| compound | space group | system | theory | remark | result | experimental value |
|---|---|---|---|---|---|---|
| BaSrTi2O6 | No. 123 | -1% biaxial strain in the (110) plane | r2SCAN | - | volume per atom 12.2 Å³/atom | - |
| rhombohedral LaAlO3 | No. 167 | - | PBE | - | ε(0) 29.4 | static permittivity 24 (rhombohedral perovskite, approximate value) |
| YSc2AlN4 | No. 6 | on the lattice of YGa2AlN4 | GW (G0W0@PBEsol) | - | calculated band gap 3.65 eV | - |
| GdPtHgMg | No. 216 | at 3 GPa | PBE | - | net magnetic moment μ 1.78 μB/atom | - |
| Co3PbN | No. 221 | - | r2SCAN | - | electronic density of states near the Fermi level (within about 0.2 eV) 0.296 states/eV per atom; DOS spin polarization near EF -48.49 %; maximum atom-resolved spin moment 1.384 μB | - |
| CoMnO3 | R-3 | +1.6% biaxial strain in the (0001) plane | PBEsol | not the ground state | out-of-plane strain ε⊥ for the (0001) orientation -1.608 % | - |
| B3P2As | No. 119 | +1% uniaxial strain along [100] | r2SCAN+D3(BJ) | - | mh* (harmonic average over directions) 0.254 m0; total energy per atom referenced to zero strain 1.267 meV per atom; uniaxial tensile stress (negative in compression) 3.697 GPa | - |
| ZrCl4 | No. 13 | - | PBEsol | - | calculated band gap 3.41 eV | - |